Calculated properties

Crystal	Space group	System	Method	Remark	Substitution energy [eV]
A15 Cr$_{3}$Ir	-	Nb substitutional on Cr (Nb$_{Cr}$), 1 in 24	r²SCAN	-	-0.31
orthorhombic Sr$_{2}$IrPt$_{3}$Al$_{4}$	C222	Fe substitutional on Pt (Fe$_{Pt}$) (4-fold site), 1 in 9	r²SCAN	-	2.89
TaCl4	C2/m	Sb substituting for Ta, 1 in 12	rVV10	-	2.94
tetragonal Ta$_{4}$N$_{5}$	I4/m	Y substitutional on Ta (Y$_{Ta}$), 1 in 16	GGA-PBEsol	-	-0.11
chalcopyrite zinc tin antimonide	-	Ta substitutional on Sn (Ta$_{Sn}$), 1 in 8	SevenNet-0 (machine-learned potential)	-	1.76
monoclinic WSn$_{3}$S$_{5}$Se$_{3}$	Cm	P substitutional on S (P$_{S}$) (site 1 of 3), 1 in 10	GGA-PBEsol	-	1.52
orthorhombic AgGaSTe	I2$_{1}$2$_{1}$2$_{1}$	Bi substitutional on Te (Bi$_{Te}$), 1 in 8	HSE	doubtful: it includes the strain energy of another functional's geometry	1.81
tetragonal MgRh$_{2}$Pt	P4/mmm	Pb substitutional on Mg (Pb$_{Mg}$), 1 in 8	vdW-DF2	doubtful: it includes the strain energy of another functional's geometry	2.90
cubic BAs	F-43m	Sb substituting for B, 1 in 27	mBEEF	doubtful: it includes the strain energy of another functional's geometry	5.89
orthorhombic Sc$_{3}$IrO	Cmcm	Se substitutional on O (Se$_{O}$), 1 in 6	TM	doubtful: it includes the strain energy of another functional's geometry	4.59
TiMoGe4	C2/m	Zr substituting for Ti, 1 in 6	r²SCAN	-	-0.06
cubic Hf$_{6}$InSb	Pm-3	Sn substitutional on Sb (Sn$_{Sb}$), 1 in 4	r²SCAN	-	0.22
3C-SiC	F-43m	V substituting for Si, 1 in 27	MACE-MPA-0 (machine-learned potential)	-	2.14
tetragonal Sc$_{2}$RuAgC	P4/mmm	Fe substitutional on Ru (Fe$_{Ru}$), 1 in 6	MACE-MPA-0 (machine-learned potential)	-	0.11
orthorhombic La$_{2}$ScIr$_{4}$Sb$_{3}$	C222	Pd substitutional on Ir (Pd$_{Ir}$) (site 1 of 3), 1 in 12	r²SCAN	-	-0.46
chalcopyrite CuAlSe2	I-42d	Te substituting for Al, 1 in 8	HSE	doubtful: it includes the strain energy of another functional's geometry	4.47
trigonal Hf$_{2}$TaS$_{5}$Te	P3m1	Cl substitutional on S (Cl$_{S}$) (site 4 of 5), 1 in 20	rev-vdW-DF2	doubtful: it includes the strain energy of another functional's geometry	0.14
L12 TiIr$_{3}$	Pm-3m	Mn substitutional on Ti (Mn$_{Ti}$), 1 in 8	vdW-DF-cx	doubtful: it includes the strain energy of another functional's geometry	2.49
hexagonal Ga2S3	P61	Te substituting for Ga (site 1 of 2), 1 in 12	HSE	doubtful: it includes the strain energy of another functional's geometry	3.48
tetragonal SrPt$_{2}$GaAl	I-4m2	Ir substitutional on Pt (Ir$_{Pt}$), 1 in 10	HSE	-	0.93
hexagonal GaTe	P63/mmc	P substituting for Te, 1 in 16	BEEF-vdW	doubtful: it includes the strain energy of another functional's geometry	0.88
rhombohedral Be$_{17}$Hf$_{2}$	R-3m	Zr substitutional on Hf (Zr$_{Hf}$), 1 in 4	HSE	-	-0.17
tetragonal Lu$_{2}$Au$_{2}$In	P4/mbm	Zn substitutional on Au (Zn$_{Au}$), 1 in 12	r²SCAN	-	1.03
triclinic Sc$_{2}$Ti$_{2}$N$_{3}$	P-1	P substitutional on N (P$_{N}$) (next to 3 Sc and 3 Ti), 1 in 15	HSE	doubtful: it includes the strain energy of another functional's geometry	2.99
monoclinic MgY$_{3}$O	C2/m	B substitutional on O (B$_{O}$), 1 in 7	r²SCAN	-	5.86
Sc4CSb2	I4/mmm	Sn substituting for Sb, 1 in 10	r²SCAN	-	0.42
rhombohedral Pd$_{4}$In$_{3}$	R-3	Ag substitutional on In (Ag$_{In}$), 1 in 12	PET-OMat-S (machine-learned potential)	-	0.54
3R-LaCuO$_{2}$	-	Er substitutional on La (Er$_{La}$), 1 in 13	r²SCAN	doubtful: it includes the strain energy of another functional's geometry	-0.62
Mg3Zn3S2Te4	P1	Cu substituting for Mg (next to 2 S and 2 Te), 1 in 9	GGA-PBEsol	-	2.45
KAsS3	P1	Cl substituting for S (2-fold site), 1 in 18	LDA	doubtful: it includes the strain energy of another functional's geometry	0.51
triclinic Sn$_{2}$Ge$_{2}$Si$_{3}$	P1	Sb substitutional on Si (Sb$_{Si}$) (site 5 of 6), 1 in 12	PET-OMat-S (machine-learned potential)	-	0.48
rhombohedral Cd$_{4}$ZnS$_{4}$Te	R3m	Au substitutional on Cd (Au$_{Cd}$) (site 4 of 4), 1 in 16	HSE	-	2.55